Crystal & Space group & System & Method & ε$_⊥$ (normal to the (0001) plane) [%] \\
\hline
Ge$_6$SiC & P3m1, No. 156 & -1.5% isotropic strain within the (0001) plane & DFT (r2SCAN) & 0.492 \\
Lu$_2$BiSbO$_6$ & R3, No. 146 & -0.5% isotropic strain within the (0001) plane & DFT-PBEsol & 0.105 \\